monoclinic ordered Mg0.5Cd0.5Se (No. 8) by r²SCAN+rVV10 and r²SCAN -> elastic constant (C44) 14.3 GPa, elastic constant (C55) 17.5 GPa, elastic constant (C66) 13.5 GPa, elastic constant (C15) 5.0 GPa, elastic constant (C25) -2.4 GPa, elastic constant (C35) -1.1 GPa
monoclinic Sr3CaCu2O6 (No. 8) by r²SCAN and HSE06 -> elastic constant (C11) 220 GPa, elastic constant (C12) 92.1 GPa, elastic constant (C13) 61.6 GPa, elastic constant (C22) 226 GPa, elastic constant (C23) 53.3 GPa, elastic constant (C33) 168 GPa
VOF (P21) by r²SCAN+U and HSE06 -> elastic constant (C44) 70.3 GPa, elastic constant (C55) 72.0 GPa, elastic constant (C66) 130 GPa, elastic constant (C15) 1.4 GPa, elastic constant (C25) 1.1 GPa, elastic constant (C35) 0.2 GPa
orthorhombic Sr2ZnSnS5 (No. 36) by r²SCAN -> elastic constant (C44) 26.0 GPa, elastic constant (C55) 31.9 GPa, elastic constant (C66) 26.9 GPa
orthorhombic ordered Mg0.25Hg0.75Te (No. 31) by r²SCAN+rVV10 and r²SCAN -> elastic constant (C11) 58.8 GPa, elastic constant (C12) 35.8 GPa, elastic constant (C13) 28.5 GPa, elastic constant (C22) 58.7 GPa, elastic constant (C23) 28.4 GPa, elastic constant (C33) 72.0 GPa
CaBi2Ta2O9 (Cmc21) by r²SCAN -> elastic constant (C11) 138 GPa, elastic constant (C12) 48.8 GPa, elastic constant (C13) 23.7 GPa, elastic constant (C22) 210 GPa, elastic constant (C23) 42.0 GPa, elastic constant (C33) 188 GPa
RhSi2O(PO4)3 (P321) by r²SCAN -> elastic constant (C11) 114 GPa, elastic constant (C12) 22.6 GPa, elastic constant (C13) 18.1 GPa, elastic constant (C33) 81.9 GPa, elastic constant (C44) 40.6 GPa, elastic constant (C14) -1.3 GPa
monoclinic In2Te3 (indium(III) telluride) (No. 9) by r²SCAN+rVV10 and r²SCAN -> elastic constant (C11) 39.9 GPa, elastic constant (C12) 16.4 GPa, elastic constant (C13) 9.7 GPa, elastic constant (C22) 42.6 GPa, elastic constant (C23) 11.7 GPa, elastic constant (C33) 62.0 GPa
rhombohedral Sn3W(PO4)6 (No. 146) by r²SCAN -> elastic constant (C11) 121 GPa, elastic constant (C12) 16.4 GPa, elastic constant (C13) 41.7 GPa, elastic constant (C33) 78.9 GPa, elastic constant (C44) 43.0 GPa, elastic constant (C14) -7.3 GPa
monoclinic Nb12WO33 by r²SCAN -> elastic constant (C44) 51.8 GPa, elastic constant (C55) 84.8 GPa, elastic constant (C66) 47.6 GPa, elastic constant (C15) -46.1 GPa, elastic constant (C25) -5.4 GPa, elastic constant (C35) 50.6 GPa
monoclinic In(NO3)3 (indium nitrate) (No. 9) by r²SCAN -> elastic constant (C11) 18.8 GPa, elastic constant (C12) 2.1 GPa, elastic constant (C13) 10.9 GPa, elastic constant (C22) 24.4 GPa, elastic constant (C23) 10.0 GPa, elastic constant (C33) 28.4 GPa
Li2BeSiO4 (Pc) by r²SCAN -> elastic constant (C11) 231 GPa, elastic constant (C12) 45.2 GPa, elastic constant (C13) 60.8 GPa, elastic constant (C22) 228 GPa, elastic constant (C23) 87.0 GPa, elastic constant (C33) 198 GPa
monoclinic Bi5CuS8 (No. 5) by r²SCAN -> elastic constant (C11) 73.4 GPa, elastic constant (C12) 36.4 GPa, elastic constant (C13) 33.6 GPa, elastic constant (C22) 87.3 GPa, elastic constant (C23) 21.9 GPa, elastic constant (C33) 65.2 GPa
orthorhombic LiBeN2H5F4 (lithium hydrazinium fluoroberyllate) (No. 33) by r²SCAN -> elastic constant (C44) 20.9 GPa, elastic constant (C55) 13.7 GPa, elastic constant (C66) 20.5 GPa
Na4MgSi2Se6 (C2) by r²SCAN -> elastic constant (C11) 67.4 GPa, elastic constant (C12) 15.9 GPa, elastic constant (C13) 17.6 GPa, elastic constant (C22) 66.1 GPa, elastic constant (C23) 14.6 GPa, elastic constant (C33) 54.5 GPa
Ba5Re3O15Br (P63cm) by r²SCAN -> elastic constant (C11) 94.2 GPa, elastic constant (C12) 40.4 GPa, elastic constant (C13) 41.7 GPa, elastic constant (C33) 89.7 GPa, elastic constant (C44) 22.9 GPa